DFT results

compound & space group & case & theory & result \\
\hline
monoclinic Mo₂SiGe₃ & Pm, No. 6 & at 5 GPa & r2SCAN & distance from Ge to its farthest first-shell neighbor 3.049 angstrom; (V − V_0)/V_0 -2.597 % \\
monoclinic GeSi₇ & C2/m, No. 12 & (010)-plane biaxial strain: +0.75% & r2SCAN & distance from Ge to its farthest first-shell neighbor 2.412 angstrom; (010) out-of-plane strain -0.334 % \\
monoclinic Ge₄S₂SeTe & Pm, No. 6 & (001)-plane biaxial strain: -2% & rev-vdW-DF2 & distance from Ge to its farthest first-shell neighbor 2.813 angstrom; (001) out-of-plane strain 0.920 % \\
monoclinic Ni₃RuGe₂Si₂ & Pm, No. 6 & (001)-plane biaxial strain: -2% & PBEsol & distance from Ge to its farthest first-shell neighbor 2.664 angstrom; (001) out-of-plane strain 1.975 % \\
orthorhombic GeWO₅ & Pmma, No. 51 & uniaxial [100] strain of +0.5% & PBE & distance from Ge to its farthest first-shell neighbor 2.003 angstrom; mean transverse strain ε_trans -0.147 % \\
Ge4SSe3 & Pm & -1% biaxial strain in the (001) plane & rev-vdW-DF2 & distance from Ge to its farthest first-shell neighbor 2.607 angstrom; (001) out-of-plane strain 0.331 % \\
YGe3 & Cmcm & -2% biaxial strain in the (001) plane & r2SCAN & distance from Ge to its farthest first-shell neighbor 2.982 angstrom; (001) out-of-plane strain 1.340 % \\
Sn3Ge5C2 & Imm2 & +3% biaxial strain in the (001) plane & PBE & distance from Ge to its farthest first-shell neighbor 2.647 angstrom; (001) out-of-plane strain -2.701 % \\
TiNi3GeSi3 & Pm & +1.5% biaxial strain in the (001) plane & PBE & distance from Ge to its farthest first-shell neighbor 2.789 angstrom; (001) out-of-plane strain -1.734 % \\
GeSiO4 & P21/c & +0.75% uniaxial strain along [001] & r2SCAN & distance from Ge to its farthest first-shell neighbor 1.890 angstrom; mean transverse strain ε_trans -0.205 % \\
monoclinic PdPt₃Ge₂Si₂ & Pm, No. 6 & (001)-plane biaxial strain: +1% & PBEsol & distance from Ge to its farthest first-shell neighbor 2.984 angstrom; (001) out-of-plane strain -1.057 % \\
Ni5Ge3 & C2/c & at 5 GPa & PBEsol & distance from Ge to its farthest first-shell neighbor 2.681 angstrom; (V − V_0)/V_0 -2.540 % \\
orthorhombic Sn₂Cu₁₂SiGe & Fmm2, No. 42 & (010)-plane biaxial strain: -2% & PBE & distance from Ge to its farthest first-shell neighbor 2.857 angstrom; (010) out-of-plane strain 2.832 % \\
monoclinic SnMg₂GeO₆ & Cm, No. 8 & (100)-plane biaxial strain: -1% & PBEsol & distance from Ge to its farthest first-shell neighbor 1.855 angstrom; (100) out-of-plane strain 1.066 % \\
orthorhombic SnGeN₂ & Ima2, No. 46 & (001)-plane biaxial strain: -2.25% & r2SCAN & distance from Ge to its farthest first-shell neighbor 1.883 angstrom; (001) out-of-plane strain 0.969 % \\
monoclinic Ge₂SiN₄ & Cc, No. 9 & (001)-plane biaxial strain: -2.4% & PBEsol & distance from Ge to its farthest first-shell neighbor 1.861 angstrom; (001) out-of-plane strain 1.472 % \\